First-principles data

As2BeK2Rb2 [R-3m], at 300 K
functional: r2SCAN+rVV10
phononic part of the thermal conductivity for heat flow along the crystallographic a axis: 1.1 W/m-K
κ_lat (b axis): 1.1 W/m-K
κ_lat (c axis): 1.0 W/m-K

Ho(SeO3)Cl [Pnma], at 300 K
functional: DFT-r2SCAN
κL: 2.2 W/m-K
phonon thermal conductivity of the isotopically pure crystal: 2.3 W/m-K
lattice thermal conductivity at a grain size of 100 nm: 1.8 W/m-K
phonon thermal diffusivity: 1.2 mm²/s
CV/V: 1.83 MJ/(m³ K)
specific-heat-weighted anharmonic phonon linewidth in percent of frequency: 2.7

Ba4GaTaO8 [Cmmm], at 600 K
functional: DFT-r2SCAN
phononic part of the thermal conductivity for heat flow along the crystallographic a axis: 2.6 W/m-K
κ_lat (b axis): 2.0 W/m-K
κ_lat (c axis): 2.5 W/m-K

Sc4OsCl4 [C2/c], at 600 K
functional: DFT-r2SCAN
phononic part of the thermal conductivity for heat flow along the crystallographic a axis: 1.0 W/m-K
κ_lat (b axis): 1.0 W/m-K
κ_lat (c axis): 2.4 W/m-K